DFT results

tetragonal LaSrBa10 (I4/mmm) was studied in MACE-MPA-0 (machine-learned potential), where its elastic constant C44 equals 10.27 GPa, its Poisson's ratio (Hill average) equals 0.314, its longitudinal speed of sound in a polycrystal equals 2.324 km/s, its transverse speed of sound in a polycrystal equals 1.211 km/s and its elastic Debye temperature equals 103.9 K.

Within DFT-r2SCAN, rhombohedral Cd2SSe (R3m) is found to have a volume of 27.1 Å³/atom.

Within DFT-PBEsol, tetragonal Sn2CuSrSi (I4mm) is found to have a density of states within about 0.2 eV of the Fermi level of 0.227 states/eV per atom, a shear modulus (Hill average) of 29.91 GPa, a Young's modulus (Hill average) of 77.90 GPa, an elastic constant C11 of 90.29 GPa, an elastic constant C12 of 58.87 GPa and an elastic constant C13 of 46.16 GPa.

tetragonal Au6PdCa (I4/mmm) was studied in HSEsol, where its calculated band gap equals 0.00 eV.

Within GW (G0W0 from HSE06), tetragonal TiPbO3 (P4mm) (+2% biaxial strain in (110), no Poisson relaxation) is found to have a calculated smallest direct gap of 4.362 eV.

zircon VScO4 (at a pressure of 2 GPa) was studied in DFT-r2SCAN, where its lowest optical phonon at the zone centre (negative if imaginary) equals 93.59 cm⁻¹.

Within DFT-HSE06, tetragonal Rb2TeBr4 (I4/mmm) (remark: doubtful) is found to have a hole mass (harmonic mean over directions) of 5.322 m_e.

tetragonal GaLiNa2I4 (I4/mmm) was studied in PET-OMat-S (machine-learned potential), where its volume equals 33.8 Å³/atom.

Within DFT-HSE06, SiGe7 (P-4m2) (-3% uniaxial strain along [110], other dimensions held) is found to have a calculated smallest direct gap of 1.005 eV, an energy relative to the unstrained cell of 8.687 meV/atom and a uniaxial stress, positive in tension of -4.166 GPa.

orthorhombic AuYOS (Cmme) was studied in TPSS, where its calculated band gap equals 0.47 eV.

Within r²SCAN+SOC, Hf4IrAu (P4/mmm) is found to have a calculated band gap of 0.00 eV.

Within DFT-PBEsol, trigonal Al3Ga2InAs6 (P3m1) (using the InGa2Al3P6 cell parameters) (remark: doubtful) is found to have a mean electronic relative permittivity of 10.45 and a long-wavelength refractive index (mean over directions) of 3.232.